Computed values

* a-InGaZnO (In:Ga:Zn = 5:1:6), O atom (bonded to 1 In, 1 Ga and 1 Zn; 1.92 Å from the defect) at interstitial H (charge +1; as a hydroxyl; nearest metals Zn at 2.4 Å, Ga at 2.5 Å, In at 2.7 Å, In at 2.7 Å and In at 3.0 Å): HSE06 on r2SCAN geometries (remark: such values missed their lab check; a learned potential made the glass; includes a lasting rearrangement of the glass; the sign means little, as η is near 1) electric quadrupole coupling constant C_Q of the O-17 nucleus 3.57 MHz
* amorphous In-Ga-Zn oxide (In:Ga:Zn = 2:3:1), O atom (bonded to 1 In, 2 Ga and 1 Zn; 3.41 Å from the defect) at interstitial H (charge +1; as a hydroxyl; nearest metals Zn at 2.5 Å, In at 2.7 Å, Zn at 2.7 Å, In at 2.8 Å and Ga at 3.1 Å): HSE06 on r2SCAN geometries (remark: such values missed their lab check; a learned potential made the glass; includes a lasting rearrangement of the glass) electric quadrupole coupling constant C_Q of the O-17 nucleus -3.07 MHz